r2SCAN predicts that a free-standing (010) nanofilm (thickness 0.62 nm) of TiSi2 (titanium disilicide) (space group No. 70) (a the smallest lattice constant and c the largest, thickness 9 atomic layers, Si outermost on each face with the cut 0.72 Å above the next Ti layer, ordered one-sided adsorption of 4.9 F atoms per square nanometer on top) (remark: not checked against measurements) has a fluorine adsorption energy ΔE_ads per adatom (referenced to ½ F2, negative if favorable, without zero-point correction) of -4.45 eV.
RPBE on rescaled PBEsol geometries predicts that a free-standing (0001) nanofilm (thickness 0.79 nm) of Co (cobalt metal) (space group No. 194) (4 layers of atoms, upper face decorated with ordered fluorine adatoms at an areal density of 9.6 nm⁻²) (remark: not checked against measurements) has a fluorine adsorption energy ΔE_ads per adatom (referenced to ½ F2, negative if favorable, without zero-point correction) of -2.79 eV.